Within r2SCAN, Rb4KBaMg8Ga8(NO)F48·2H2O (P1) is found to have an energy of formation of -3.05 eV per atom.